DFT results

crystal; system; method; remark; result
C interstitial near the SiO2/4H-SiC(1-100) interface; 0.9 Å into the 4H-SiC from interface 1, bonded to 3 C at charge +2, bonded to 3 C + 1 Si at charge -4; HISS; "one site in one model; includes a wider rearrangement of the stack; the defect moves or rebonds away from this site; not converged with the cell's size; an unsure charge correction; the same calculation in HSE06 missed its lab check"; "effective correlation energy U (charge -1) -1.38 eV; effective correlation energy U (charge -2) 1.15 eV; effective correlation energy U (charge -3) 0.54 eV"
N_O defect in a-In-Ga-Zn-O with a cation ratio of In:Ga:Zn = 3:1:2; mean value over the sites; DD-PBE0; "a learned potential made the glass; not checked against measurements, and a related check on crystals missed; a single hole may be bound too weakly"; effective correlation energy U -0.05 eV
interstitial H near the interface of amorphous HfO2 on amorphous Al2O3; 0.8 Å into the amorphous Al2O3 from interface 2, bonded to 1 O at charge +1, bonded to 2 Hf at charge -1; r2SCAN; "one site in one model; the H stays a proton, with its electrons on the stack's own atoms; not converged with the cell's size; a charge may be bound only by the small cell; its depth differs with its charge; the same calculation in HSE06 missed its lab check"; effective correlation energy U (charge 0) -3.15 eV
an O vacancy near the interface of amorphous HfO2 on amorphous InGaZnO4; 0.8 Å into the amorphous HfO2 from interface 1, at a site bonded to 1 Ga + 2 Hf + 1 Zn; HISS; "one site in one model; a nearby site is lower; a lower state of another sort isn't counted; includes a wider rearrangement of the stack; not converged with the cell's size; a lower structure may be missing; the same calculation in HSE06 missed its lab check"; effective correlation energy U (charge +1) -1.15 eV